{"formula": "Cu3Ni", "sg": "I4/mmm", "xc": "PET-OMat-S (machine-learned potential)", "V/N [Å3/atom]": 11.5}